Q: What does DFT (PBEsol) give for a 4-atom W cluster on bare Ti-terminated TiN(111) (unreacted with the surface) (remark: the same calculation in r2SCAN+rVV10 missed its lab check; includes a change of the slab's own moment; the slab's magnetism may be an artefact)?
A: The energy of the heaped or upright form less the flat-lying form is 1.36 eV.

Q: What does HSE06+D3(BJ)//r²SCAN+rVV10 give for a 6-atom Ag cluster on α-cristobalite SiO2(101) with 4.9 single silanols per nm² (unreacted with the surface) (remark: the same calculation in r2SCAN+rVV10 missed its lab check; the flat form isn't level)?
A: The energy of the heaped or upright form less the flat-lying form is -0.05 eV.